Calculated properties

MACE-MPA-0 (machine-learned potential) gives Ni3Co3Fe (R3m) a Voigt–Reuss–Hill shear modulus of 91.21 GPa, a polycrystalline Young's modulus (Hill) of 236.2 GPa, a second-order elastic constant C11 of 340.7 GPa, a second-order elastic constant C12 of 130.8 GPa, a second-order elastic constant C13 of 103.0 GPa and a second-order elastic constant C33 of 374.9 GPa.